Simulation summary

r²SCAN with a full core hole run on amorphous oxide of Ga and Zn in the atomic ratio 2:1, O atom (neighbours Ga at 1.90 Å (which has 4 O), Ga at 1.91 Å (4 O), Ga at 1.93 Å (4 O); 2.78 Å from the defect) at an O vacancy (charge 0; the missing O was bonded to 2 Ga and 1 Zn; nearest metals Ga at 1.7 Å, Zn at 1.7 Å, Ga at 2.4 Å, Ga at 3.2 Å and Ga at 3.5 Å), 1 eV broadening applied, energy calibrant: measured ZnO peak (remark: such values missed their lab check; a learned potential made the glass) finished: onset energy of the oxygen K-edge NEXAFS spectrum at the 0.25 Mb level = 532.86 eV, absorption-weighted mean photon energy ⟨E⟩ at the O K edge from 528 to 548 eV = 538.41 eV, photon energy hν of the single maximum in the O K-edge photoabsorption cross-section = 534.3 eV
LAK with a full core hole on r²SCAN geometries run on amorphous InGaZnO4 (cooled at 270 K/ps), O atom (neighbours Zn at 1.96 Å (which has 4 O), In at 2.10 Å (6 O), Zn at 2.14 Å (4 O), In at 2.20 Å (6 O)), defect-free, quenched sample 6, 1 eV broadening, energy scale calibrated to ZnO's measured peak (remark: such values missed their lab check; a learned potential made the glass) finished: onset energy of the oxygen K-edge NEXAFS spectrum at the 0.25 Mb level = 531.91 eV, absorption-weighted mean photon energy ⟨E⟩ at the O K edge from 528 to 548 eV = 538.22 eV, oxygen K-edge absorption peak energy (1st of 2 peaks) = 534.0 eV, energy of the 2nd of 2 peaks in the O K-edge XANES = 537.7 eV
r²SCAN with a full core hole run on Ga2O3 in the amorphous phase, O atom (neighbours Ga at 1.86 Å (which has 4 O), Ga at 1.88 Å (5 O), Ga at 1.95 Å (5 O)), pristine, quenched model 6, 1 eV broadening, energies calibrated against the measured ZnO peak (remark: such values missed their lab check; a learned potential made the glass) finished: onset energy of the oxygen K-edge NEXAFS spectrum at the 0.25 Mb level = 532.96 eV, absorption-weighted mean photon energy ⟨E⟩ at the O K edge from 528 to 548 eV = 538.77 eV, oxygen K-edge absorption peak energy (1st of 3 peaks) = 534.8 eV, energy of the 2nd of 3 peaks in the O K-edge XANES = 537.2 eV, E_peak (O K-edge absorption, peak 3 of 3) = 542.4 eV